Simulation summary

tetragonal RuNiCu$_{4}$ in #123 by mBEEF => theoretical bandgap energy 0.00 eV